Simulation summary

At the WC level, a neutral interstitial N atom in Mo$_{2}$AlC MAX phase (P6$_{3}$/mmc, No. 194) (32 atoms/cell) shows a density of states within about 0.4 eV of the Fermi level of 0.542 states/eV per atom.

According to DFT (PBEsol), MgNi$_{4}$O$_{5}$ (R$\bar{3}$m, No. 166) has a density of states within about 0.4 eV of the Fermi level of 0.608 states/eV per atom, a spin polarisation near the Fermi level of -21.73 % and a largest spin moment on one atom of 1.390 μB.

According to rev-vdW-DF2, TaMo$_{3}$S$_{4}$Se$_{4}$ (P3m1, No. 156) (remark: doubtful: the average over energy may be far from the value at the Fermi level itself, and can even change the other way) has a density of states within about 0.4 eV of the Fermi level of 0.212 states/eV per atom.

At the r2SCAN meta-GGA level, Pt$_{3}$NiAl$_{4}$ (R3, No. 146) (remark: doubtful) shows a density of states within about 0.4 eV of the Fermi level of 0.184 states/eV per atom.